According to PBEsol, cubic Sc₄RuIr₃ [Im3̄m, No. 229] has a compression modulus of 179 GPa.
According to PET-OMAD-S (machine-learned potential), rhombohedral V₄Mo [R3̄m, No. 166] has a compression modulus of 181 GPa.
At the PET-MAD-S 1.6+D3(BJ) (machine-learned potential) level, trigonal Al₂BP₂As [P3m1, No. 156] shows a compression modulus of 95 GPa.
According to PBEsol, tetragonal WCo₃In₂ [P4/mmm, No. 123] has a compression modulus of 182 GPa.